Relaxed structures from a DFT study of C on P's site at the P core of the 30° Shockley partial in GaP (F-43m)

They can include metastable forms and reference structures, such as a clean host or a free molecule. Learned potentials proposed many of the starting structures, and made any amorphous part.

The defect in the dipole's cell (CGa288P287, charge -1), relaxed in r2SCAN:
576
Lattice="20.6184 -18.908 0.9328 19.5518 18.908 -0.8187 0 0 15.4207" pbc="T T T"
P 12.015 9.044 -0.344
Ga 27.646 9.885 -0.276
P 16.526 5.883 -0.174
Ga 25.448 6.692 -0.197
P 18.738 9.028 -0.156
P 25.432 9.053 -0.201
Ga 14.261 9.823 -0.223
Ga 20.967 9.812 -0.15
P 14.288 12.19 -0.198
P 21.068 2.743 -0.066
Ga 16.578 3.521 -0.11
Ga 23.286 3.536 -0.092
P 23.229 5.896 -0.145
Ga 18.758 6.667 -0.143
P 20.971 12.172 -0.117
Ga 16.532 12.97 -0.126
Ga 23.195 12.956 -0.144
P 23.227 15.314 -0.071
Ga 21.171 0.384 0.045
P 16.599 15.332 -0.042
Ga 18.844 16.131 -0.018
P 12.434 -0.528 0.14
Ga 14.575 0.35 0.053
Ga 25.823 -2.746 0.23
Ga 12.181 -2.953 0.307
P 28.168 -6.67 0.389
C 10.323 -3.72 0.446
P 30.427 -3.447 0.389
Ga 30.409 -5.835 0.481
Ga 10.319 -5.71 0.455
P 8.124 -6.682 0.571
Ga 5.893 -2.816 0.689
Ga 32.697 -2.699 0.826
P 5.915 -0.43 0.824
Ga 3.774 0.415 0.929
P 39.648 -0.407 1.06
Ga 37.445 0.396 1.118
P 32.87 -0.352 1.228
P 4.066 2.767 1.156
Ga 6.34 3.528 1.22
P 6.388 5.895 1.32
Ga 33.163 3.611 1.441
P 33.197 5.961 1.475
Ga 8.641 6.658 1.5
P 9.231 -0.65 1.61
P 10.983 2.688 1.625
P 30.952 2.89 1.608
Ga 28.759 6.744 1.608
P 28.743 9.088 1.629
Ga 10.895 9.859 1.559
Ga 13.207 3.521 1.731
P 13.16 5.887 1.658
P 26.56 5.908 1.722
Ga 15.398 6.673 1.738
P 15.386 9.037 1.717
Ga 24.307 9.817 1.733
P 17.716 2.741 1.84
P 24.404 2.749 1.839
Ga 19.94 3.527 1.849
Ga 26.613 3.545 1.775
P 19.882 5.886 1.792
Ga 22.107 6.672 1.782
P 22.083 9.03 1.772
Ga 17.623 9.819 1.769
P 17.639 12.182 1.804
P 24.303 12.17 1.764
Ga 19.872 12.968 1.821
P 28.886 -0.389 1.882
Ga 24.53 0.389 1.936
P 19.928 15.329 1.903
Ga 22.161 16.124 1.882
P 15.633 -0.407 2.031
P 22.318 -0.404 1.973
Ga 11.301 0.356 1.978
Ga 17.843 0.384 1.99
P 18.014 -16.142 2.121
Ga 20.238 -15.346 2.089
P 20.223 -3.544 2.107
Ga 9.353 -3.019 2.068
Ga 15.718 -2.767 2.114
Ga 22.448 -2.761 2.11
P 20.297 -12.984 2.165
Ga 15.861 -12.177 2.221
Ga 22.529 -12.2 2.176
P 15.864 -9.822 2.244
P 22.55 -9.836 2.203
Ga 24.786 -9.055 2.247
Ga 18.084 -9.042 2.204
P 18.061 -6.685 2.187
P 24.777 -6.691 2.22
Ga 20.283 -5.903 2.172
P 13.51 -3.565 2.191
P 26.971 -3.535 2.199
Ga 29.204 -2.707 2.239
Ga 30.94 0.631 2.241
Ga 11.403 -9.018 2.349
Ga 13.592 -5.914 2.273
Ga 27.013 -5.897 2.29
P 29.28 -9.866 2.392
P 11.374 -6.667 2.353
P 31.534 -6.667 2.443
Ga 6.967 -5.949 2.493
P 7.064 -3.608 2.53
Ga 7.245 0.354 2.623
Ga 33.788 -5.91 2.652
P 33.842 -3.547 2.736
Ga 36.11 -2.776 2.827
P 2.739 -0.412 2.86
Ga 0.543 0.4 2.918
P 36.34 -0.416 3.028
Ga 34.147 0.367 3.126
P 7.507 2.689 3.132
P 34.248 2.758 3.325
Ga 32.09 6.745 3.417
Ga 9.78 3.437 3.476
Ga 29.886 3.703 3.546
P 9.775 5.831 3.459
P 29.856 6.026 3.536
P 12.016 9.042 3.513
Ga 12.012 6.66 3.56
Ga 14.259 9.827 3.633
Ga 27.634 9.846 3.574
P 14.346 2.737 3.702
P 27.726 2.761 3.696
Ga 16.582 3.525 3.748
P 16.527 5.887 3.681
P 23.228 5.891 3.708
Ga 18.76 6.671 3.712
Ga 25.447 6.686 3.655
P 18.743 9.032 3.698
P 25.419 9.041 3.652
Ga 20.974 9.819 3.703
P 14.28 12.196 3.66
P 20.987 12.182 3.736
Ga 16.524 12.971 3.734
Ga 23.216 12.97 3.705
Ga 27.8 0.377 3.825
P 21.07 2.742 3.785
Ga 23.285 3.531 3.761
P 16.582 15.333 3.824
P 23.291 15.334 3.768
Ga 18.824 16.129 3.842
P 18.993 -0.404 3.908
P 25.603 -0.404 3.903
Ga 14.46 0.382 3.931
Ga 21.2 0.384 3.89
P 21.337 -16.139 4.011
Ga 23.578 -15.345 4.022
P 16.871 -3.548 4.041
Ga 19.089 -2.763 4.019
P 12.225 -0.431 4.034
Ga 16.905 -15.346 4.065
P 16.961 -12.982 4.133
P 23.643 -12.983 4.107
Ga 19.183 -12.195 4.1
P 19.197 -9.833 4.128
Ga 21.425 -9.049 4.127
P 21.408 -6.689 4.108
Ga 16.943 -5.904 4.115
Ga 23.639 -5.909 4.133
P 23.582 -3.549 4.06
Ga 12.431 -2.795 4.134
Ga 25.813 -2.754 4.092
Ga 25.887 -12.205 4.169
P 12.532 -9.818 4.249
P 25.917 -9.836 4.188
Ga 14.752 -9.046 4.184
P 14.733 -6.696 4.175
P 28.172 -6.667 4.243
P 30.442 -3.443 4.239
Ga 28.16 -9.046 4.293
Ga 10.275 -5.893 4.303
Ga 30.414 -5.832 4.334
P 10.214 -3.516 4.26
P 8.067 -6.714 4.417
Ga 5.991 -2.803 4.5
P 6.198 -0.43 4.627
Ga 32.734 -2.73 4.67
Ga 3.955 0.388 4.746
Ga 31.009 0.629 4.722
P 39.584 -0.409 4.932
Ga 37.384 0.399 5.002
P 4.097 2.754 5
P 33.061 -0.408 5.074
Ga 6.356 3.521 5.054
P 6.398 5.892 5.162
Ga 33.183 3.619 5.274
P 33.202 5.968 5.327
Ga 8.646 6.659 5.348
P 30.988 2.874 5.425
Ga 10.895 9.862 5.413
P 10.943 2.668 5.505
P 13.15 5.874 5.518
Ga 28.753 6.742 5.489
P 28.741 9.084 5.493
Ga 13.191 3.503 5.597
Ga 26.604 3.546 5.612
P 19.885 5.887 5.646
P 26.554 5.907 5.578
Ga 15.392 6.667 5.593
Ga 22.109 6.669 5.635
P 15.384 9.033 5.57
P 22.08 9.027 5.628
Ga 17.623 9.816 5.623
Ga 24.302 9.809 5.59
P 24.295 12.163 5.624
P 29.064 -0.339 5.727
P 17.725 2.745 5.692
P 24.396 2.747 5.695
Ga 19.947 3.528 5.702
P 17.644 12.179 5.655
Ga 19.878 12.968 5.671
P 19.942 15.33 5.743
Ga 22.177 16.131 5.714
P 15.666 -0.408 5.83
P 22.295 -0.407 5.843
Ga 17.868 0.388 5.812
Ga 24.498 0.387 5.816
Ga 20.227 -15.343 5.948
P 17.999 -16.14 5.98
P 20.292 -12.981 6.022
Ga 22.524 -12.192 6.032
P 18.06 -6.683 6.047
Ga 20.282 -5.904 6.03
P 13.571 -3.569 6.048
P 20.216 -3.545 5.964
Ga 15.77 -2.767 5.972
Ga 22.441 -2.764 5.966
Ga 11.178 0.354 6.037
Ga 15.866 -12.176 6.076
P 15.865 -9.822 6.104
P 22.549 -9.829 6.059
Ga 18.084 -9.041 6.061
Ga 24.787 -9.048 6.103
P 24.784 -6.682 6.075
Ga 13.614 -5.926 6.105
Ga 27.023 -5.885 6.143
P 26.992 -3.517 6.051
Ga 29.232 -2.675 6.087
P 29.282 -9.866 6.245
Ga 11.418 -9.071 6.192
P 11.405 -6.727 6.189
P 31.532 -6.664 6.3
Ga 9.172 -2.899 6.338
Ga 6.962 -5.974 6.37
P 6.962 -3.628 6.447
Ga 33.784 -5.907 6.518
P 33.831 -3.543 6.615
P 2.774 -0.403 6.648
Ga 36.094 -2.764 6.695
Ga 0.57 0.4 6.724
Ga 7.092 0.4 6.68
P 36.27 -0.399 6.926
Ga 34.059 0.428 7.049
P 7.466 2.733 7.011
P 9.162 -0.608 7.057
P 34.234 2.795 7.192
Ga 9.759 3.459 7.348
P 9.767 5.845 7.317
Ga 32.087 6.733 7.279
Ga 29.891 3.597 7.382
P 29.872 5.954 7.385
Ga 12.01 6.666 7.417
P 12.016 9.045 7.367
Ga 27.624 9.833 7.434
P 27.707 2.775 7.542
P 16.533 5.895 7.536
Ga 25.44 6.674 7.514
P 25.412 9.03 7.51
Ga 14.262 9.824 7.487
P 14.289 12.191 7.513
Ga 27.876 0.422 7.619
P 14.371 2.739 7.556
P 21.066 2.741 7.644
Ga 16.594 3.537 7.6
Ga 23.283 3.53 7.619
P 23.222 5.888 7.566
Ga 18.764 6.674 7.567
P 18.741 9.034 7.554
Ga 20.97 9.815 7.56
P 20.975 12.175 7.593
Ga 16.534 12.972 7.585
Ga 23.199 12.958 7.565
P 23.226 15.317 7.637
P 25.661 -0.393 7.73
P 16.604 15.333 7.668
Ga 18.852 16.132 7.693
P 18.959 -0.401 7.775
Ga 14.623 0.391 7.764
Ga 21.173 0.382 7.756
P 21.345 -16.14 7.856
Ga 16.904 -15.342 7.929
Ga 23.586 -15.347 7.864
P 16.878 -3.544 7.916
P 23.587 -3.543 7.913
Ga 19.093 -2.76 7.884
Ga 25.82 -2.746 7.94
P 12.47 -0.446 7.852
P 16.959 -12.979 7.992
P 23.646 -12.985 7.952
Ga 19.182 -12.193 7.958
Ga 25.892 -12.213 8.017
P 19.198 -9.831 7.985
P 25.917 -9.842 8.04
Ga 14.745 -9.047 8.042
Ga 21.426 -9.047 7.984
P 14.721 -6.691 8.035
P 21.412 -6.686 7.964
Ga 16.938 -5.903 7.975
Ga 23.643 -5.904 7.987
Ga 12.491 -2.815 7.992
P 12.524 -9.821 8.123
Ga 28.16 -9.05 8.147
P 28.168 -6.67 8.099
P 30.427 -3.447 8.099
Ga 10.32 -6.055 8.161
Ga 30.408 -5.834 8.191
P 10.342 -3.741 8.162
P 8.072 -6.737 8.28
Ga 5.881 -2.795 8.394
Ga 32.697 -2.698 8.537
P 5.916 -0.416 8.531
Ga 3.768 0.418 8.638
P 39.65 -0.407 8.77
Ga 37.445 0.396 8.829
P 32.87 -0.351 8.939
P 4.064 2.77 8.866
Ga 6.335 3.537 8.93
P 6.387 5.902 9.03
Ga 33.162 3.614 9.155
P 33.195 5.964 9.194
Ga 8.641 6.66 9.211
P 9.219 -0.614 9.323
P 10.985 2.692 9.337
P 30.952 2.891 9.32
Ga 28.758 6.735 9.321
P 28.743 9.079 9.343
Ga 10.895 9.86 9.27
Ga 13.211 3.526 9.445
P 13.161 5.89 9.369
P 26.558 5.903 9.434
Ga 15.4 6.676 9.45
P 15.387 9.04 9.428
Ga 24.304 9.813 9.448
Ga 26.613 3.542 9.487
P 19.883 5.887 9.503
Ga 22.108 6.671 9.494
P 22.081 9.029 9.484
Ga 17.624 9.821 9.48
P 17.642 12.183 9.514
P 24.301 12.169 9.476
Ga 19.875 12.969 9.533
P 28.886 -0.389 9.593
Ga 24.53 0.388 9.648
P 17.72 2.745 9.552
P 24.403 2.746 9.55
Ga 19.943 3.528 9.561
P 19.936 15.33 9.616
Ga 22.171 16.126 9.602
P 15.644 -0.403 9.747
P 22.317 -0.405 9.685
Ga 11.306 0.365 9.71
Ga 17.852 0.388 9.703
P 18.014 -16.142 9.831
Ga 20.238 -15.346 9.799
P 20.22 -3.544 9.824
Ga 15.768 -2.763 9.848
Ga 22.446 -2.762 9.823
P 20.297 -12.984 9.875
Ga 15.861 -12.178 9.934
Ga 22.529 -12.199 9.886
P 22.549 -9.836 9.913
Ga 18.083 -9.042 9.916
P 18.062 -6.684 9.901
P 24.776 -6.691 9.931
Ga 20.284 -5.903 9.884
P 13.566 -3.563 9.94
P 26.97 -3.535 9.909
Ga 29.203 -2.707 9.949
P 15.863 -9.824 9.959
Ga 24.785 -9.055 9.957
Ga 13.609 -5.921 9.976
Ga 27.013 -5.897 10
Ga 9.206 -2.9 10.048
Ga 30.94 0.632 9.952
P 29.28 -9.865 10.103
Ga 11.418 -9.067 10.084
P 11.402 -6.721 10.11
P 31.535 -6.666 10.154
Ga 6.968 -5.963 10.227
P 6.986 -3.612 10.272
Ga 7.226 0.381 10.34
Ga 33.788 -5.91 10.362
P 33.844 -3.547 10.445
Ga 36.112 -2.776 10.536
P 2.742 -0.41 10.573
Ga 0.544 0.4 10.629
P 36.341 -0.416 10.739
Ga 34.147 0.367 10.836
P 7.503 2.705 10.844
P 34.249 2.758 11.037
Ga 32.091 6.746 11.144
Ga 9.783 3.438 11.193
P 9.775 5.832 11.17
P 12.016 9.042 11.224
Ga 29.886 3.703 11.259
P 29.856 6.027 11.252
Ga 12.013 6.66 11.273
Ga 14.259 9.827 11.344
Ga 27.635 9.846 11.289
P 14.345 2.736 11.414
P 27.726 2.761 11.408
P 16.526 5.886 11.393
P 23.228 5.891 11.42
Ga 18.76 6.67 11.424
Ga 25.447 6.686 11.367
P 18.743 9.032 11.41
P 25.419 9.041 11.365
Ga 20.974 9.819 11.417
P 14.28 12.196 11.371
P 20.987 12.182 11.448
Ga 16.525 12.971 11.444
Ga 23.216 12.97 11.423
Ga 27.8 0.378 11.537
P 21.07 2.742 11.497
Ga 16.581 3.524 11.46
Ga 23.285 3.531 11.472
P 16.583 15.333 11.533
P 23.292 15.335 11.499
P 18.994 -0.404 11.624
P 25.603 -0.404 11.614
Ga 14.458 0.38 11.645
Ga 21.201 0.384 11.603
Ga 18.825 16.129 11.553
P 21.337 -16.139 11.722
Ga 23.578 -15.344 11.734
Ga 19.09 -2.763 11.745
Ga 16.905 -15.346 11.776
P 16.961 -12.982 11.845
P 23.643 -12.983 11.817
Ga 19.183 -12.195 11.811
P 19.197 -9.832 11.84
Ga 21.425 -9.049 11.838
P 21.408 -6.689 11.821
Ga 16.943 -5.904 11.83
Ga 23.639 -5.909 11.844
P 16.873 -3.547 11.786
P 23.583 -3.55 11.772
Ga 25.813 -2.754 11.803
P 12.222 -0.431 11.755
Ga 25.887 -12.204 11.882
P 25.917 -9.835 11.899
Ga 14.751 -9.043 11.899
P 14.732 -6.693 11.89
P 30.442 -3.443 11.949
Ga 12.429 -2.796 11.866
P 12.533 -9.817 11.996
Ga 28.16 -9.046 12.004
P 28.172 -6.667 11.953
Ga 10.274 -5.89 12.035
Ga 30.414 -5.832 12.044
P 8.068 -6.714 12.143
P 10.215 -3.511 12.09
Ga 5.99 -2.799 12.27
P 6.198 -0.427 12.344
Ga 32.734 -2.73 12.379
Ga 31.009 0.628 12.433
Ga 3.954 0.389 12.462
P 39.585 -0.409 12.643
Ga 37.385 0.399 12.712
P 4.096 2.755 12.712
P 33.061 -0.409 12.784
Ga 6.356 3.52 12.775
P 6.398 5.891 12.875
Ga 33.184 3.617 12.987
P 33.205 5.965 13.045
P 30.988 2.874 13.136
Ga 8.646 6.659 13.06
Ga 10.895 9.861 13.124
P 10.94 2.658 13.216
P 13.148 5.869 13.229
Ga 28.755 6.753 13.203
P 28.743 9.095 13.208
Ga 13.184 3.495 13.311
Ga 26.605 3.55 13.324
P 26.557 5.912 13.29
Ga 15.389 6.663 13.305
Ga 22.108 6.669 13.347
P 15.383 9.03 13.281
P 22.081 9.027 13.34
Ga 17.621 9.814 13.334
Ga 24.304 9.811 13.305
P 24.295 12.163 13.338
P 29.064 -0.339 13.438
P 17.721 2.741 13.404
P 24.397 2.749 13.406
Ga 19.944 3.526 13.414
P 19.884 5.885 13.357
P 17.642 12.177 13.365
Ga 19.876 12.967 13.383
Ga 22.17 16.13 13.435
P 15.655 -0.414 13.544
Ga 17.858 0.383 13.525
Ga 24.499 0.389 13.528
P 19.937 15.329 13.457
P 22.296 -0.406 13.555
P 18 -16.14 13.691
Ga 20.227 -15.343 13.659
P 20.293 -12.981 13.732
Ga 22.524 -12.192 13.743
Ga 20.281 -5.904 13.743
P 20.22 -3.546 13.682
Ga 15.72 -2.772 13.706
Ga 22.443 -2.763 13.68
Ga 15.867 -12.174 13.788
P 15.865 -9.82 13.817
P 22.55 -9.83 13.769
Ga 18.085 -9.041 13.773
Ga 24.788 -9.048 13.815
P 18.059 -6.684 13.761
P 24.784 -6.683 13.786
Ga 13.596 -5.91 13.809
P 13.509 -3.561 13.809
P 26.994 -3.518 13.761
Ga 29.233 -2.676 13.797
Ga 11.162 0.341 13.771
Ga 11.405 -9.017 13.927
P 11.381 -6.667 13.948
Ga 27.023 -5.885 13.854
P 29.282 -9.866 13.955
P 31.532 -6.665 14.01
Ga 6.958 -5.965 14.106
Ga 33.783 -5.907 14.228
P 7.017 -3.626 14.185
P 33.83 -3.543 14.324
Ga 9.299 -3.012 14.311
Ga 36.093 -2.765 14.404
P 2.773 -0.405 14.362
Ga 0.57 0.4 14.435
Ga 7.106 0.376 14.399
P 36.271 -0.4 14.636
P 7.469 2.718 14.723
P 9.166 -0.642 14.778
Ga 34.06 0.425 14.758
P 34.236 2.79 14.903
P 9.766 5.843 15.027
Ga 32.085 6.744 14.989
Ga 9.759 3.455 15.058
Ga 29.892 3.6 15.093
P 29.872 5.957 15.095
Ga 12.009 6.663 15.127
Ga 27.877 0.424 15.329
P 14.353 2.711 15.267
P 27.708 2.777 15.252
P 25.663 -0.392 15.44
P 18.957 -0.401 15.484
P 21.345 -16.141 15.567
Ga 16.905 -15.342 15.639
Ga 23.587 -15.348 15.577
P 16.867 -3.545 15.626
P 23.592 -3.543 15.624
Ga 19.083 -2.759 15.594
P 16.961 -12.979 15.702
P 23.647 -12.986 15.664
Ga 19.184 -12.193 15.669
Ga 25.893 -12.215 15.73
P 19.2 -9.832 15.695
Ga 21.427 -9.048 15.694
P 14.709 -6.682 15.744
P 21.413 -6.687 15.675
Ga 16.926 -5.904 15.685
Ga 23.644 -5.904 15.698
P 12.521 -9.809 15.833
P 25.918 -9.843 15.752
Ga 14.742 -9.035 15.752
Ga 28.16 -9.051 15.858
